DFT results

When Hf2Mn3Ir [R-3m] (spins up-up-down) is calculated with r2SCAN, the net magnetization is 0.37 μ_B/atom.

We ran HSE06 on cubic tetramanganese nitride (Mn4N) [Pm-3m, #221] (+1.6% axial strain along [111] at fixed cross-section) and found that its net magnetization is 3.07 μ_B/atom. As measured, unstrained Mn4N (Pm-3m) has a saturation moment per atom of 0.24 μB (net moment per unit cell of Mn4N).

When hexagonal MoVS2Se2 [P-6m2, #187] is calculated with optB88-vdW, the net magnetization is 0.11 μ_B/atom.

We ran HSE06 on D022 CrNi3 and found that its net magnetization is 0.52 μ_B/atom.